DFT results

Ac₂NiO₄ in P4/nmm, no. 129
functional: r²SCAN+U+rVV10
calculated density: 8.96 g/cm^3
energy above the lowest-energy combination of other phases: 46 meV per atom

Ba₃Ca₃TlBi₂F in Amm2, no. 38
functional: r²SCAN+rVV10
calculated density: 5.61 g/cm^3
E_coh: 3.55 eV/atom